r2SCAN run on α-BaCu₂S₂ finished: compression modulus = 73 GPa
r2SCAN run on AgAuZn2 (P4/mmm) finished: Ag 4d partial density of states at the Fermi level per eV per Ag atom = 0.035, Au 5d partial density of states at the Fermi level per eV per Au atom = 0.055, Zn 3d partial density of states at the Fermi level per eV per Zn atom = 0.004
r2SCAN run on FeGa₂Se₂S₂ (C2) finished: electron DOS effective mass = 3.2 m0, effective density of states for electrons at T = 300 K = 1.4e+20 per cm³, energy of the next same-spin conduction band above the lowest conduction band = 0.48 eV, hole effective mass = 5.6 m0, density of states effective mass of holes = 7.7 m0, N_v at 300 K = 5.3e+20 per cm³
r2SCAN run on Li₃Cd₂RuO₆ (C2/m) finished: m_e*[010] = 1.1 m0, electron effective mass along [100] = 3.6 m0
HSE06 run on CaV(AsO4)2 (C2/m) finished: largest absolute integrated magnetization in any V atomic sphere = 0.79 μB
r2SCAN run on VMnGa2 (P4/mmm) finished: Im ε_inter at ħω = 3 eV = 15, Im ε_inter at ħω = 5 eV = 10
r2SCAN run on Cu₃Ag (C2/m) finished: Cu 3d partial density of states at the Fermi level per eV per Cu atom = 0.090, Ag 4d partial density of states at the Fermi level per eV per Ag atom = 0.052
r2SCAN run on Ba₂PH (P2₁/c) finished: electronic band gap at the r2SCAN level without SOC = 1.44 eV
r2SCAN run on LiSr₃NbO₆ (R3̄c) finished: electron DOS effective mass = 3.9 m0, effective density of states for electrons at T = 300 K = 1.9e+20 per cm³, E_CB2 − E_CB1 = 0.00 eV, hole effective mass = 3.3 m0, density of states effective mass of holes = 7.1 m0, N_v at 300 K = 4.7e+20 per cm³
r2SCAN+U shifted to the HSE06 gap run on Na₃V₃O₈ (C2/m) finished: index of refraction at 589 nm almost perpendicular to the ab-plane = 2.02, refractive index at 589 nm in a direction 6° from the b axis = 2.03, index of refraction at 6° to the a-axis for a wavelength of 589 nm = 2.05
r2SCAN run on LuB₂C₂ (P4/mbm) finished: Lu 5d electron count per atom (filled states) = 1.9, Lu 4f electron count per atom (filled states) = 14, DOS-weighted average of E − E_F over occupied Lu 4f states = -5.62 eV, B 2p electron count per atom (filled states) = 2.3, C 2p electron count per atom (filled states) = 3.4, DOS-weighted average of E − E_F over occupied C 2p states = -5.88 eV
r2SCAN run on Sr2HfNbO6 (C2/m) finished: EFG tensor eigenvalue V_zz for Sr = -3.04 ×10²¹ V/m², Sr quadrupolar asymmetry parameter η_Q = 0.45, Sr quadrupolar coupling constant C_Q (absolute value) = 22.4 MHz, highest pure quadrupole resonance frequency of strontium = 3.67 MHz, EFG tensor eigenvalue V_zz for Hf = -2.95 ×10²¹ V/m², Hf quadrupolar asymmetry parameter η_Q = 0.40
r2SCAN run on barium aluminum niobate (Ba₂AlNbO₆) (Fm3̄m) finished: compression modulus = 175 GPa
HSE06 run on GeTe2F12 (Pnnm) finished: calculated VBM–CBM gap = 6.66 eV
r2SCAN run on Ni₄AlSi (Pmc2₁) finished: Im ε_inter at ħω = 0.5 eV = 67, Im ε_inter at ħω = 0.75 eV = 88, Im ε_inter at ħω = 1 eV = 50, Im ε_inter at ħω = 1.25 eV = 32, Im ε_inter at ħω = 1.5 eV = 24, Im ε_inter at ħω = 2 eV = 17
r2SCAN run on Sc₂Ni₂In (P4/mbm) finished: width of the hyperbolic frequency range = 0.00 eV, avg. Im ε_inter for λ from 800 to 2500 nm = 44